Calculated properties

Within r2SCAN meta-GGA, NiCoSi (space group Pnma) is found to have a net spin moment of 0.19 μB per atom. Within r2SCAN+rVV10, CePI (space group C2/m) is found to have a net spin moment of 0.00 μB per atom. Ir9CoV2 (space group P4/mmm) was studied in r2SCAN meta-GGA, where its net spin moment equals 0.00 μB per atom. NiMgP2O7 (space group C2) was studied in r2SCAN+U, where its net spin moment equals 0.00 μB per atom.